DFT results

Si2C3 (I-4m2), +2.4% uniaxial strain along [001]
functional: DFT (PBEsol)
remark: without LO-TO splitting
top zone-centre optical mode: 998 cm-1

ordered Mg0.5Zn0.5O (Pmc2_1), uniaxial strain ε = +1% along [100]
functional: rigid-ion Morse (force field)
remark: without LO-TO splitting
top zone-centre optical mode: 639 cm-1

calcium cadmium bromide (CaCdBr4) (C2/m)
functional: PBE+D3(BJ)
remark: without LO-TO splitting
top zone-centre optical mode: 220 cm-1

GaAlNP (P3m1), ε = +3% along [0001], all other strain components zero
functional: DFT-LDA
remark: without LO-TO splitting
top zone-centre optical mode: 523 cm-1

SnSSe (P-3m1)
functional: rev-vdW-DF2
remark: without LO-TO splitting
top zone-centre optical mode: 314 cm-1

TiTaRu2 (P4/mmm), +2% uniaxial strain along [001]
functional: PET-OMat-S (machine-learned potential)
remark: without LO-TO splitting
top zone-centre optical mode: 268 cm-1

lithium calcium gallium arsenide (LiCaGaAs2) (P3m1), under biaxial strain of -3.6% in the (0001) plane
functional: DFT (PBEsol)
remark: without LO-TO splitting
top zone-centre optical mode: 425 cm-1

Sn3SSe2 (P-3m1), at a pressure of 4.5 GPa
functional: DFT (PBEsol)
remark: without LO-TO splitting
top zone-centre optical mode: 218 cm-1